| Compound | Symmetry | System | Functional | V/N [A^3/atom] |
|---|---|---|---|---|
| orthorhombic Co5FeMnPt | #47 | +1% [010] uniaxial strain | MACE-MPA-0 (machine-learned potential) | 12.1 |